With MS-PBEl, we obtain for tetragonal PdPt₅Ta₄ (space group #123) (ε_[100] = +3%, uniaxial) a density of states within about 0.2 eV of the Fermi level of 0.696 states/eV per atom.
With DFT-r2SCAN, we obtain for orthorhombic AlGaO₂Sc₆ (space group #69) (uniaxial strain ∥ [010]: -1.5%, transverse dimensions constant) a density of states within about 0.2 eV of the Fermi level of 0.517 states/eV per atom, an energy relative to the unstrained cell of 2.801 meV/atom and a uniaxial stress, positive in tension of -3.643 GPa.
With DFT-r2SCAN, we obtain for a two-dimensional structure of tantalum disulfide (TaS₂) (uniaxially strained in-plane by -2.4%, normal to a shortest lattice vector) a density of states within about 0.2 eV of the Fermi level of 0.738 states/eV per atom, an energy relative to the unstrained cell of 6.604 meV/atom and a uniaxial stress, positive in tension of -2.718 N/m.
Calculations on orthorhombic AsCo₂InP (space group #42) (using the MgCo₂AsP cell parameters) with DFT-HSE06 yield a density of states within about 0.2 eV of the Fermi level of 0.441 states/eV per atom.